First-principles data

hybrid DFT (HSE06) gives tetragonal MgCoGe in P4/nmm, no. 129 an enthalpy of formation of -0.13 eV atom⁻¹.
r2SCAN+rVV10 predicts that rhombohedral Sr₂TeBr₂ in R3̄m, no. 166 has an enthalpy of formation of -2.35 eV atom⁻¹.
DFT (PBEsol) gives hexagonal Ni₇Ag₂ in P6̄2m, no. 189 an enthalpy of formation of 0.27 eV atom⁻¹.
DFT (PBEsol) gives scheelite LuNbO₄ in I4₁/a, no. 88 an enthalpy of formation of -3.20 eV atom⁻¹.
DFT (r2SCAN) predicts that rhombohedral SnSb₃ in R3̄m, no. 166 has an enthalpy of formation of 0.01 eV atom⁻¹.
SevenNet-0 (machine-learned potential) predicts that tetragonal CuSbAs₂ in I4̄2d, no. 122 has an enthalpy of formation of 0.07 eV atom⁻¹.
hybrid DFT (HSE06) gives Li4YSc3Te8 in C2/m an enthalpy of formation of -1.39 eV atom⁻¹.
DFT (LDA) gives Hf3ZrO8 in P-4m2 (remark: doubtful: it includes the strain energy of another functional's geometry) an enthalpy of formation of -3.86 eV atom⁻¹.